tetragonal CaFeRuSi₂ (I4̄m2) was studied in DFT-r2SCAN, where its Curie temperature T_C equals 182 K, its T_MFA equals 202 K, its Weiss temperature θ_W equals 202 K and its magnon bandwidth W equals 65 meV.